DFT results

[HSE] ordered Al0.5In0.5Sb in No. 115 (remark: doubtful: it includes the strain energy of another functional's geometry): enthalpy of mixing ΔH_mix from the F-43m end members InSb and AlSb = 7.762 meV atom⁻¹
[r²SCAN] ordered In0.6Ga0.4P in No. 44: electron band mass = 0.10 m0
[HSE] silver tantalate in No. 167: calculated VBM–CBM gap = 3.2 eV
[PET-MAD-S 1.6 (machine-learned potential)] BeMgSnSiP4 in No. 82: C44 = 49.27 GPa, Voigt-Reuss-Hill Poisson ratio ν_VRH = 0.269, aggregate compressional wave velocity V_P = 6.392 km/s, transverse wave speed c_T in a polycrystalline solid = 3.592 km/s, elastic-constant Debye temperature T_D = 434.0 K
[HSE] MoN in P63/mmc, at 6 GPa: density of electronic states g(E) within roughly 0.2 eV on either side of the Fermi level = 0.270 states/eV per atom
[PBEsol+U] ZnCd3STe3 in R3m: mean atomic volume = 30 Å³/atom
[SCAN] SrAg2S2 in P-3m1: formation energy from the elements = -1.0 eV atom⁻¹
[r²SCAN] magnesium orthogermanate in No. 164: static k value = 8
[GGA-PBEsol] ordered Ga0.5Al0.5N in No. 26, -3% (001) biaxial strain: strain energy per atom = 29.75 meV atom⁻¹, mean biaxial stress (tension positive) = -14.76 GPa
[GGA-PBEsol] ordered Cd0.5Mg0.5S0.25Se0.75 in No. 38: static k value = 9
[HISS] NaLiCuPS4 in I-4, +1.6% biaxial strain in the (001) plane, other dimensions held: calculated VBM–CBM gap = 3.7 eV
[HSE] SrCaMgPBi in No. 36: transverse wave speed c_T in a polycrystalline solid = 2.387 km/s, elastic-constant Debye temperature T_D = 255.3 K
[PET-OMAD-S (machine-learned potential)] TaVNi6 in No. 65, uniaxial strain ε = +1% along [100]: mean atomic volume = 11 Å³/atom
[r²SCAN] Ag2ZnSiS4 in No. 31, under biaxial strain of +2% in the (001) plane, other dimensions fixed: static k value = 9
[r2SCAN+D3(BJ)] Sn3S5Se in No. 157, -0.75% (0001) biaxial strain (remark: without LO-TO splitting): highest-frequency Γ mode without LO–TO splitting = 341 cm⁻¹
[PET-OMat-S (machine-learned potential)] Si3Sb4 in No. 176: Hill shear modulus = 9.28 GPa, E_VRH = 25.53 GPa, C11 = 44.97 GPa, C12 = 25.98 GPa, C13 = 29.36 GPa, C33 = 51.78 GPa
[PBE0] InGaAlSb3 in Cmc21: calculated minimum direct energy gap = 1.516 eV
[r²SCAN] Ba2AuP in R-3m: a-axis lattice constant = 4.705 Å, lattice parameter c = 22.98 Å, theoretical density = 5.682 g cm⁻³, mean nearest-neighbor separation = 3.262 Å
[DD-PBE0] PbSiTeO6 in No. 149, in the PbGeTeO6 lattice: calculated VBM–CBM gap = 4.1 eV
[r²SCAN] Al6BAs7 in No. 160: direction-averaged hole mass m_h (harmonic mean) = 0.229 m0
[vdW-DF3-opt1] NiCu6Zn in No. 123: density of electronic states g(E) within roughly 0.2 eV on either side of the Fermi level = 0.347 states/eV per atom
[r²SCAN] BaCaNi in No. 11: mean atomic volume = 35 Å³/atom
[GGA-PBEsol] MgIrGa in No. 107, +1% (001) biaxial strain (remark: without LO-TO splitting): highest-frequency Γ mode without LO–TO splitting = 323 cm⁻¹
[HSE] ZrMoSe4 in P-6m2: calculated VBM–CBM gap = 0.0 eV
[PBEsol+DMFT] ScNi2In in Immm: maximum long-time d-shell magnetic moment in the paramagnetic phase = 0.088 Bohr magnetons, largest instantaneous d-shell moment m_inst = 0.988 Bohr magnetons, mass enhancement m*/m = 1.304
[PET-OMAD-S (machine-learned potential)] Nb5VMo2 in No. 5: mean atomic volume = 16 Å³/atom
[PET-OMAD-S (machine-learned potential)] TiVMo2N2 in Imm2: Hill shear modulus = 119.8 GPa, E_VRH = 307.6 GPa, Voigt-Reuss-Hill Poisson ratio ν_VRH = 0.284, aggregate compressional wave velocity V_P = 7.127 km/s, transverse wave speed c_T in a polycrystalline solid = 3.915 km/s, elastic-constant Debye temperature T_D = 579.2 K
[PET-OMat-S (machine-learned potential)] BaCa2Mg6Sb6 in P-31m: Hill shear modulus = 23.59 GPa, E_VRH = 58.45 GPa, ω_max(Γ) of the simulation cell = 246.2 cm⁻¹, enthalpy of mixing ΔH_mix from the P-3m1 end members CaMg2Sb2 and BaMg2Sb2 = 15.71 meV atom⁻¹, Voigt-Reuss-Hill Poisson ratio ν_VRH = 0.239, aggregate compressional wave velocity V_P = 4.155 km/s
[r²SCAN] RuW2N3 in No. 8, in the TiW2N3 lattice: mean nearest-neighbor separation = 2.055 Å, average of the 6 shortest interatomic distances from the Ru site = 2.267 Å
[HSE06+D3] copper(I) dicyanamide in No. 63, +1% (010) biaxial strain: calculated VBM–CBM gap = 3.9 eV
[r²SCAN] InAl3P2Sb2 in Cm: formation energy from the elements = -0.4 eV atom⁻¹
[HSEsol] MoPt2-type VPt2, under biaxial strain of -2.25% in the (010) plane, other dimensions fixed: lowest Γ-point phonon frequency excluding acoustic modes (imaginary reported as negative) = 123.9 cm⁻¹